Simulation summary

When SnO₂-Ga₂O₃-Al₂O₃ glass (molar ratio 71.8:20.5:7.7) is calculated with r2SCAN with HSE06's shift (remark: a learned potential made the glass), the refractive index at a wavelength of 633 nm is 1.996. When ZnO-SnO₂-Ga₂O₃ glass (molar ratio 70.6:22.5:7) is calculated with r2SCAN with HSE06's shift (remark: a learned potential made the glass), the refractive index at a wavelength of 633 nm is 2.046. We ran r2SCAN with HSE06's shift on SnO₂-doped In₂O₃ glass (9.5 mol% SnO₂) (remark: a learned potential made the glass) and found that its refractive index at a wavelength of 633 nm is 2.162. When SiO₂-La₂O₃-B₂O₃ glass (molar ratio 75:13.1:11.9) is calculated with r2SCAN with HSE06's shift (remark: a learned potential made the glass), the refractive index at a wavelength of 633 nm is 1.605.